Cd2TeSe (Cm) was studied in vdW-DF-cx, where its conduction-band effective mass equals 0.06 m_0. Within WC, orthorhombic LuSbO₄ (#18) is found to have a conduction-band effective mass of 0.33 m_0. rhombohedral ordered Ge₀.₄Si₀.₆ (#166) was studied in GGA-PBE, where its conduction-band effective mass equals 0.27 m_0. cubic CsLiCrO₄ (#216) was studied in AM05, where its conduction-band effective mass equals 3.61 m_0. Within DFT-LDA, monoclinic ordered Sn₀.₇₅Ge₀.₂₅O (#8) is found to have a conduction-band effective mass of 0.30 m_0. monoclinic KCr₃O₈ (#12) (uniaxial strain ε = -2% along [001]) was studied in GGA-PBEsol (remark: doubtful: the gap is so narrow that the bands may be inverted), where its conduction-band effective mass equals 1.04 m_0. Li5PS4Cl2 (Amm2) (+0.75% uniaxial strain along [010]) was studied in TPSS, where its conduction-band effective mass equals 1.24 m_0. Within PW91, monoclinic LiAgP₂S₆ (#5) (-1.5% isotropic strain within the (010) plane) is found to have a conduction-band effective mass of 1.86 m_0.